According to r²SCAN, orthorhombic Ag2SrBaPAs (Imm2, no. 44) has a mean distance from Ba to its 12 nearest neighbours of 3.405 Å. According to PBEsol, Li4BaSr3P4 (C2/m) has a mean distance from Ba to its 12 nearest neighbours of 3.299 Å and a mean distance from Sr to its 12 nearest neighbours of 3.215 Å. At the PBEsol level, monoclinic CaBa3P4As4 (Cm, no. 8) shows a mean distance from Ba to its 12 nearest neighbours of 3.411 Å and a mean distance from Ca to its 12 nearest neighbours of 3.341 Å.